{"formula": "VSn₃SSe₇", "sg": "Cm, monoclinic", "case": "nanosheet, layer count 2", "xc": "BEEF-vdW", "density of states within about 0.2 eV of the Fermi level [states/eV per atom]": 0.299, "spin polarisation near the Fermi level [%]": 49.90, "largest spin moment on one atom [μB]": 0.980}
{"formula": "LaFeAl4", "sg": "Pmma", "case": "(001) surface, 6.9 Å film", "xc": "HSE06", "work function [eV]": 3.08}
{"formula": "SrAl₄O₇", "sg": "C2/c, monoclinic", "xc": "TASK", "calculated widest gap near the Fermi level [eV]": 6.428, "calculated gap between filled and empty levels [eV]": 6.428, "observed": "SrAl4O7 (C2/c): optical gap 5.11 eV (powder, doped with 15% Dy3+, combustion synthesis, UV absorption)"}
{"formula": "VHfTaC₃", "sg": "P3m1, trigonal", "case": "neutral vacancy on the vanadium sublattice (site 1 of 2), 48-atom cell, chemical potentials of the pure elements", "xc": "HSE06", "remark": "doubtful: it includes the strain energy of another functional's geometry", "formation energy [eV]": 5.90}
{"formula": "(001) Ti₂GeO₆ surface", "sg": "C2/c, monoclinic", "case": "10.1 Å thick layer", "xc": "HSE06", "calculated band gap [eV]": 4.58}
{"formula": "(10-11) Mg₃Zr₂ surface", "sg": "R-3m, rhombohedral", "case": "11.0 Å thick layer", "xc": "HSE06", "calculated band gap [eV]": 0.00}
{"formula": "ordered Rb₂K₀.₅Na₀.₅As", "sg": "P-6m2, hexagonal", "xc": "r2SCAN", "formation energy [eV/atom]": -0.44}
{"formula": "K₅SrNa₂Ag₄As₄", "sg": "P1, triclinic", "case": "large pair separation", "xc": "PBEsol", "remark": "doubtful: the reference from which the result counts may be unsound", "interaction energy of the pair (negative for attraction) [eV]": 0.064}
{"formula": "MgZnSiO₄", "sg": "Pmc2₁, orthorhombic", "case": "Mg-site Cu, 1 of 4 replaced", "xc": "r2SCAN", "net spin moment of the cell [μB]": 1, "largest spin moment on one atom [μB]": 0.663}
{"formula": "CoNiCu₂", "sg": "P3m1, trigonal", "xc": "PBEsol", "volume [Å³/atom]": 10.8}
{"formula": "Zn2SiF8", "sg": "C2/m", "case": "(001) surface, 8.5 Å film", "xc": "r²SCAN+D3(BJ)", "surface energy [J/m2]": 0.34}
{"formula": "(10-11) BaTa₂O₆ surface", "sg": "P-31m, trigonal", "case": "10.7 Å thick layer", "xc": "GAM", "electron affinity [eV]": 2.55}
{"formula": "(100) SrMgPdSi₂ surface", "sg": "I-4m2, tetragonal", "case": "4.2 Å thick layer", "xc": "LDA", "work function [eV]": 2.37}
{"formula": "MnZn", "sg": "Pm-3m, cubic", "xc": "LDA", "magnetic moment [μB/atom]": 1.36}
{"formula": "Ca₃InNSb₂", "sg": "Immm, orthorhombic", "case": "neutral Sb-on-In antisite, calculated in a cell of 35 atoms", "xc": "PBEsol", "density of states within about 0.4 eV of the Fermi level [states/eV per atom]": 0.145}
{"formula": "PdAgCu4Sn2", "sg": "Pm", "case": "neutral Sn vacancy (site 2 of 2), 32-atom cell, from the pure elements", "xc": "SG4", "remark": "doubtful: it includes the strain energy of another functional's geometry", "formation energy [eV]": 2.43}